First-principles data

With DFT (LDA), we obtain for Hf2Pd [I4/mmm] a density of states within about 0.2 eV of the Fermi level of 0.566 states/eV per atom and a mean Fermi velocity of 5.049 10⁵ m/s.

With EAM (force field), we obtain for CoPtPdNi intermetallic [Pm, #6] a bulk modulus of 208 GPa.